DFT results

crystal & symmetry & functional & phonon-limited resistivity at 77 K by Ziman's formula in r2SCAN, with any correction for spin-orbit coupling [μΩ cm] \\
\hline
rhombohedral Mo4P3Te2 & R-3m, #166 & the Boltzmann equation for a metal (r²SCAN, scaled by Ziman's formula, with PBEsol's spin-orbit correction) & 4.80 \\